DFT results

Within DFT (PBEsol), Au (space group Fm3̄m, cubic) (remark: doubtful) is found to have a density of states within about 0.4 eV of the Fermi level of 0.275 states/eV per atom.